Q: What does DFT-r2SCAN give for tetragonal ordered Hf0.5Zr0.5Ta2Nb2 (P4/m)?
A: The computed bandgap is 0.0 eV.

Q: What does DFT-r2SCAN give for NaSbO3 (Cmcm)?
A: The mass per unit volume is 5.44 g cm⁻³, the formation energy with respect to competing phases is 52 meV per atom and the cohesive energy Ec is 4.17 eV per atom.
In the lab, NaSbO3 (brizziite, R-3) shows a density of 4.82 g/cm³ (specific gravity).